r2SCAN gives a neutral O interstitial in Sr2Au6Zn3 [R-3c] (44-atom cell, from the pure elements) a formation energy of -1.69 eV.
r2SCAN gives V$_\text{Al}$ (q = 0) (site 2 of 3) in Al5 Nb1 Ni1 Ru5 [I$\bar{4}$m2] (vs. pure elements, 24 atoms/cell) a formation energy of 4.16 eV.
PET-OMat-S (machine-learned potential) gives a neutral Rh vacancy (next to 8 Rh and 4 V) in VRh6Ga [P4/mmm] (32-atom cell, from the pure elements) a formation energy of 2.03 eV.
r2SCAN+rVV10 gives a neutral Si vacancy in Ni3Si [I4/mmm] (32-atom cell, Ni-rich) (remark: doubtful: it includes the strain energy of another functional's geometry) a formation energy of 1.74 eV.
vdW-DF2 predicts that V$_\text{Y}$ (q = 0) in LaYO$_3$ (lanthanum yttrium oxide) [P$\bar{6}$m2] (vs. pure elements, 30 atoms/cell) (remark: doubtful: it includes the strain energy of another functional's geometry) has a formation energy of 11.58 eV.
PBEsol predicts that V$_\text{Sn}$ (q = 0) (site 1 of 2) in C1 Ge1 Si1 Sn1 [Pm] (vs. pure elements, 32 atoms/cell) has a formation energy of -0.01 eV.
LDA predicts that O$_\text{i}$ (q = 0) in CrS$_2$ (chromium disulfide) [R3m] (supercell size: 48 atoms, chemical potential limit: S-rich) (remark: doubtful: it includes the strain energy of another functional's geometry) has a formation energy of -1.21 eV.
PBEsol predicts that V$_\text{Al}$ (q = 0) (site 7 of 8) in Al12 Mo1 Ti1 W2 [Pmm2] (vs. pure elements, 32 atoms/cell) has a formation energy of 1.27 eV.
r2SCAN gives O$_\text{i}$ (q = 0) in C2 Hf1 N1 Zr2 [P3m1] (vs. pure elements, 24 atoms/cell) a formation energy of -0.24 eV.
PET-MAD-S 1.6 (machine-learned potential) predicts that Sn$_\text{Pd}$ (q = 0) in Cu1 Pd1 Sn4 [Fmmm] (vs. pure elements, 24 atoms/cell) has a formation energy of 2.54 eV.
rev-vdW-DF2 predicts that a neutral Cd vacancy (site 3 of 6) in Cd2SeTe [Pmm2] (24-atom cell, from the pure elements) (remark: doubtful: it includes the strain energy of another functional's geometry) has a formation energy of 2.32 eV.
revTPSS gives V$_\text{As}$ (q = 0) in ordered In$_{0.5}$Al$_{0.5}$P$_{0.75}$As$_{0.25}$ [Cmm2] (vs. pure elements, 32 atoms/cell) (remark: doubtful: it includes the strain energy of another functional's geometry) a formation energy of 3.13 eV.
HSE06 gives Al$_\text{Ti}$ (q = 0) in Al2 Mo5 Ti1 [P$\bar{4}$m2] (vs. pure elements, 32 atoms/cell) (remark: doubtful: it includes the strain energy of another functional's geometry) a formation energy of 1.10 eV.
PET-MAD-S 1.6 (machine-learned potential) gives Fr$_\text{Rb}$ (q = 0) in Bi1 F6 Fr2 Rb1 [Fm$\bar{3}$m] (vs. pure elements, 40 atoms/cell) a formation energy of 1.01 eV.
r2SCAN gives Cd$_\text{i}$ (q = 0) in ordered Cd$_{0.2}$Zn$_{0.8}$S [Cm] (vs. pure elements, 30 atoms/cell) a formation energy of 3.95 eV.
r2SCAN predicts that V$_\text{P}$ (q = 0) (site 6 of 6) in Al1 In3 N1 P3 [Cm] (vs. pure elements, 48 atoms/cell) has a formation energy of 2.18 eV.
SOGGA predicts that V$_\text{Pt}$ (q = 0) (site 1 of 4) in Cu2 Pt9 Ta1 [P4/mmm] (vs. pure elements, 24 atoms/cell) (remark: doubtful: it includes the strain energy of another functional's geometry) has a formation energy of 2.29 eV.
PET-OMat-S (machine-learned potential) predicts that a neutral Ni vacancy (next to 4 Ni, 6 Pt and 2 V) in VPt5Ni6 [Immm] (36-atom cell, from the pure elements) has a formation energy of 1.24 eV.
AM05 predicts that Co$_\text{i}$ (q = 0) in As2 Co1 Zr6 [P31m] (vs. pure elements, 27 atoms/cell) (remark: doubtful: it includes the strain energy of another functional's geometry) has a formation energy of 0.95 eV.
r2SCAN predicts that a neutral Pd-on-W antisite in WPd2 [Immm] (27-atom cell, Pd-rich) has a formation energy of -0.02 eV.
r2SCAN+D4 predicts that V$_\text{Hg}$ (q = 0) (site 2 of 3) in Cd2 Hg3 S6 Zn1 [P3m1] (vs. pure elements, 48 atoms/cell) (remark: doubtful) has a formation energy of 2.62 eV.
r2SCAN+rVV10 gives a neutral Ni vacancy (site 1 of 3) in La2IrNi4Sb3 [P-4m2] (30-atom cell, from the pure elements) (remark: doubtful: it includes the strain energy of another functional's geometry) a formation energy of 0.28 eV.
PET-OMat-S (machine-learned potential) gives Sn$_\text{Pb}$ (q = 0) (site 2 of 2) in Cd1 Pb2 Sn1 Te4 [P4mm] (vs. pure elements, 32 atoms/cell) a formation energy of 0.19 eV.
SevenNet-l3i5 (machine-learned potential) predicts that V$_\text{Zn}$ (q = 0) (site 1 of 2) in Cd1 Mg1 O3 Zn1 [P2/m] (vs. pure elements, 24 atoms/cell) has a formation energy of 3.27 eV.